BiCl3 (bismuth chloride) [Pnma]; r²SCAN; magnetization M 0.0 μ_B/atom
LaRhH3 [Pm-3m]; r²SCAN; magnetization M 0.0 μ_B/atom
hexagonal sodium phosphide [P63/mmc]; r²SCAN; magnetization M 0.0 μ_B/atom
Sr3GeS4 [R3m]; r²SCAN; magnetization M 0.0 μ_B/atom
BiNbS2 (bismuth niobium sulfide) [P-6m2]; rev-vdW-DF2; magnetization M 0.0 μ_B/atom
YIrSi (yttrium iridium silicide) [F-43m]; r²SCAN; magnetization M 0.0 μ_B/atom
2H-LiNbS2; HSE06; magnetization M 0.0 μ_B/atom
ZnCN2 (zinc cyanamide) [Cmc21]; r²SCAN; magnetization M 0.0 μ_B/atom
Na3InSiS4 [P21]; r²SCAN; magnetization M 0.0 μ_B/atom
Sr2PdTiO6 (strontium palladium titanium oxide) [C2/m]; r²SCAN; magnetization M 0.0 μ_B/atom
Y3Th2Si3 (yttrium thorium silicide) [P63/mcm]; r²SCAN; magnetization M 0.0 μ_B/atom
KIO2F2 [P-4]; r²SCAN; magnetization M 0.0 μ_B/atom